Calculated properties

| Formula | Symmetry | System | Method | Remark | Result |
|---|---|---|---|---|---|
| LaBN2 | P-1 | holes | HSE06 with spin–orbit coupling | - | S at carrier concentration 1e+18 cm⁻³ and T = 300 K 632 μV/K; S at carrier concentration 1e+19 cm⁻³ and T = 300 K 434 μV/K; S at carrier concentration 1e+20 cm⁻³ and T = 300 K 246 μV/K; S at carrier concentration 1e+21 cm⁻³ and T = 300 K 97 μV/K |
| Ba2GeTe2S2 | P21/m | holes | HSE06 with spin–orbit coupling | - | S at carrier concentration 1e+18 cm⁻³ and T = 300 K 423 μV/K; S at carrier concentration 1e+19 cm⁻³ and T = 300 K 232 μV/K; S at carrier concentration 1e+20 cm⁻³ and T = 300 K 85 μV/K; S at carrier concentration 1e+21 cm⁻³ and T = 300 K 17 μV/K |
| ScSn2 | I41/amd | - | r²SCAN | - | λ 0.52; proportion of the total e-ph coupling strength λ carried by the three lowest-lying branches 12 %; superconducting Tc 1.1 K; superconducting Tc from anisotropic theory 1.3 K; Tc (McMillan) 1.3 K; Allen–Dynes Tc 1.3 K |
| Sr6YRhB6O18 | No. 148 | mobile electrons | r²SCAN with spin–orbit coupling | The electrons are so heavy that they may hop rather than move in bands, which the calculation assumes | S at carrier concentration 1e+18 cm⁻³ and T = 600 K -784 μV/K; S at carrier concentration 1e+19 cm⁻³ and T = 600 K -586 μV/K; S at carrier concentration 1e+20 cm⁻³ and T = 600 K -386 μV/K; S at carrier concentration 1e+21 cm⁻³ and T = 600 K -182 μV/K |
| V2WO8 | Cm | - | r²SCAN | signs depend on the cell's orientation | piezo coefficient d11 0.8 pC/N; piezo coefficient d12 -0.6 pC/N; piezo coefficient d13 -1.3 pC/N; piezo coefficient d15 -5.3 pC/N; piezo coefficient d24 -62.7 pC/N; piezo coefficient d26 -0.2 pC/N |
| Sc5CuS8 | No. 216 | - | r²SCAN | - | largest thickness-shear coupling k² 0.1 %; maximum effective transverse piezoelectric stress constant of a clamped thin film 0.08 C/m2; maximum energy harvesting figure of merit 0.05 GPa |
| Al3BC | P63/mmc | - | r²SCAN | - | total (electronic + ionic) dielectric constant 86 |
| CoRb2O3 | No. 64 | - | HSE | - | optical dielectric constant 3.51; optical refractive index 1.87; refractive index anisotropy (Δn) 0.182; sub-bandgap reflectance 0.092; electronic polarizability αe 12.4 Å³ per formula unit |
| Na2RbBO3 | No. 59 | T = 300 K | r²SCAN | - | lattice thermal conductivity (kL) 2.6 W/mK; κ_lat without phonon-isotope scattering 2.6 W/mK; lattice thermal conductivity at a crystallite size of 100 nm 2.2 W/mK; phonon thermal diffusivity Dph 1.1 mm²/s; volumetric heat capacity at constant volume 2.29 MJ/(m³ K); heat-capacity-weighted anharmonic linewidth (% of frequency) 3.6 |
| chalcopyrite SnCdP2 | No. 122 | - | r²SCAN+rVV10 | - | mean Cd on-site force constant 95 N/m; mean Sn on-site force constant 186 N/m; mean P on-site force constant 161 N/m |
| SmKHP3O10 | No. 2 | - | r²SCAN | - | K RMS displacement per axis at 0 K 0.071 Å; Sm RMS displacement per axis at 0 K 0.033 Å; H RMS displacement per axis at 0 K 0.127 Å; P RMS displacement per axis at 0 K 0.042 Å; O RMS displacement per axis at 0 K 0.061 Å |
| TlGdTe2 | R-3m | at 300 K | r²SCAN+rVV10 | - | upper cut-off frequency enclosing 50% of the integrated spectral thermal conductivity κ(ω) 28 cm⁻¹; upper cut-off frequency enclosing 90% of the integrated spectral thermal conductivity κ(ω) 95 cm⁻¹ |
| V3ZnO8 | No. 45 | T = 300 K | r²SCAN+U | - | 100 × F_cubic/F_harmonic at classical thermal displacements 15; percentage contribution of four-phonon processes to the scattering of heat-carrying phonons 15; coherence contribution to lattice thermal conductivity in percent 32 |
| Zn2TeS | Cm | - | r²SCAN | - | constant-volume specific heat (Cv, 298 K) 0.322 kJ/(kg K) |
| double perovskite Sc2MnNiO6 | - | - | r²SCAN+U and HSE06 | - | vibrational frequency with the highest IR intensity 456 cm⁻¹; intensity of the strongest IR band 1487 km/mol; infrared intensity sum 9997 km/mol; highest polar LO phonon frequency 760 cm⁻¹ |
| pyrite-type ZnS2 | - | T = 300 K | r²SCAN | - | lattice thermal conductivity (kL) 2.8 W/mK; κ_lat without phonon-isotope scattering 2.8 W/mK; lattice thermal conductivity at a crystallite size of 100 nm 1.8 W/mK; phonon thermal diffusivity Dph 1.3 mm²/s; volumetric heat capacity at constant volume 2.13 MJ/(m³ K); heat-capacity-weighted anharmonic linewidth (% of frequency) 5.6 |